DFT results

formula	space group	system	functional	remark	result
Rh1 Sc2 Zn1	No. 123	-	r2SCAN+rVV10	doubtful	mean Fermi velocity 4.350 10⁵ m/s
Al2 Sc1 Sn1	No. 123	with the lattice vectors of Mg2ScSn	rSCAN	doubtful	mean Fermi velocity 6.013 10⁵ m/s
Pt3 Rh1	No. 221	at a pressure of 2 GPa	vdW-DF-C09	doubtful	mean Fermi velocity 3.165 10⁵ m/s
hcp cobalt	-	under uniaxial strain of -1% in the [1-100] direction	r2SCAN meta-GGA	doubtful	mean Fermi velocity 3.635 10⁵ m/s
Ba2 Cu1 Zn1	No. 123	with the lattice vectors of Ba2AuCu	DFT-LDA	doubtful	mean Fermi velocity 3.827 10⁵ m/s
Ag1 Cd2 Zn1	No. 99	with the lattice vectors of Au2AgZn	DFT (PBEsol)	doubtful	mean Fermi velocity 12.34 10⁵ m/s
ordered LaTe0.5S0.5	No. 160	-	TM	-	mean Fermi velocity 2.826 10⁵ m/s
Al2 Mo1 Nb1	No. 123	with the lattice vectors of TiNbAl2	DFT-LDA	doubtful	mean Fermi velocity 4.868 10⁵ m/s
C1 S1 Ti2	No. 160	-	SCAN	-	mean Fermi velocity 3.272 10⁵ m/s
niobium subcarbide (Nb2C)	No. 164	-	DFT (PBEsol)	doubtful	mean Fermi velocity 2.759 10⁵ m/s
Bi2 Pd1 Sn1	No. 65	-	DFT-LDA	doubtful	mean Fermi velocity 8.555 10⁵ m/s
Ag1 Pt2 Zn1	No. 123	at a pressure of 6 GPa	HISS	doubtful	mean Fermi velocity 12.81 10⁵ m/s
Au1 V1	No. 129	with the lattice vectors of TiAu	r2SCAN meta-GGA	doubtful	mean Fermi velocity 3.420 10⁵ m/s
Nb2 Sc1 Zn1	No. 123	-	HISS	doubtful	mean Fermi velocity 3.551 10⁵ m/s
Mo1 Ru1	No. 51	with the lattice vectors of MoPt	r2SCAN meta-GGA	doubtful	mean Fermi velocity 3.519 10⁵ m/s
Cu1 La1	No. 166	with the lattice vectors of SrCu	MS1	doubtful	mean Fermi velocity 2.689 10⁵ m/s
Pt3 Ru1	No. 123	-	DFT (PBEsol)	doubtful	mean Fermi velocity 3.457 10⁵ m/s
Cu3 In1	No. 187	-	r2SCAN meta-GGA	-	mean Fermi velocity 8.865 10⁵ m/s; Drude plasma energy (mean over directions) 7.181 eV; Drude plasma energy (in the basal plane) 6.715 eV; Drude plasma energy (along c) 8.032 eV; resistivity times mean free path, ρλ (mean over directions) 10.31 10⁻¹⁶ Ω m²; resistivity times mean free path, ρλ (in the basal plane) 11.12 10⁻¹⁶ Ω m²
Ag1 Pt1 Zn2	No. 123	-	DFT (PBEsol)	doubtful	mean Fermi velocity 10.57 10⁵ m/s
IrRu	Pmmn	-	HSE06 hybrid DFT	doubtful	mean Fermi velocity 7.321 10⁵ m/s
zirconium dialuminide (ZrAl2)	No. 191	-	DFT-LDA	doubtful	mean Fermi velocity 6.361 10⁵ m/s
LaInGaSn	Pmmm	-	DFT-LDA	doubtful	mean Fermi velocity 5.936 10⁵ m/s
Al1 Cu2 Mo1	No. 10	with the lattice vectors of TiCu2Al	OFR2	doubtful	mean Fermi velocity 3.329 10⁵ m/s
Cu1 Mo1 V2	No. 225	-	DFT (PBEsol)	doubtful	mean Fermi velocity 2.304 10⁵ m/s
TaZn2Al	P4/mmm	-	HISS+SOC	doubtful	mean Fermi velocity 9.386 10⁵ m/s
Ge1 In3	No. 139	with the lattice vectors of In3Sn	DFT (PBEsol)	-	mean Fermi velocity 10.23 10⁵ m/s; Drude plasma energy (mean over directions) 8.859 eV; Drude plasma energy (in the basal plane) 8.592 eV; Drude plasma energy (along c) 9.370 eV; resistivity times mean free path, ρλ (mean over directions) 7.851 10⁻¹⁶ Ω m²; resistivity times mean free path, ρλ (in the basal plane) 8.178 10⁻¹⁶ Ω m²
Ca3 Mg1	No. 187	-	r2SCAN+D3(BJ)	doubtful	mean Fermi velocity 3.240 10⁵ m/s
ordered AlGe0.5Si0.5	No. 8	-	DFT (PBEsol)	doubtful	mean Fermi velocity 8.859 10⁵ m/s
Cu1 Ir1 W2	No. 65	-	optB88-vdW	doubtful	mean Fermi velocity 4.402 10⁵ m/s
Au2 Ga1 Mg1	No. 123	-	DFT (PBEsol)	doubtful	mean Fermi velocity 11.73 10⁵ m/s
C2 Co1 Lu1	No. 38	shear strain of +0.75% between the [001] and [010] directions	DFT-LDA	doubtful	mean Fermi velocity 2.513 10⁵ m/s
C1 Sn3	No. 166	-	r2SCAN meta-GGA	doubtful	mean Fermi velocity 9.756 10⁵ m/s